Calculations on C on O's site in amorphous ZnSnO3 with HSE06 hybrid DFT (remark: this method missed its lab check; a learned potential made the glass; only 2 of 6 sites gave a value) yield a standard deviation over sites of the vertical level above valence band (charge +1 to +2) of 0.53 eV and a standard deviation over sites of the vertical level above valence band (charge -1 to -2) of 0.24 eV.